Computed values

Within ωB97M-V without VV10//ωB97X-D3(BJ), gaseous Zr(OMe)4(NHMe2) (name: (dimethylamine)tetramethoxozirconium) is found to have a dipole moment μ of 1.30 D.
gaseous GaH3 was studied in ωB97X-D3(BJ), where its μ equals 0.00 D.
gaseous RuH(cymene)F (cymene: p-cymene) was studied in ωB97X-D3(BJ), where its μ equals 5.84 D.
Within rev-vdW-DF2, gaseous GaC8H22N3, the monomer of Ga2(NHtBu)2(NMe2)4 (from the crystal with space group P21/c, 2 formula units per primitive cell, hypothetical packing copied from the Al analogue) is found to have a μ of 0.56 D.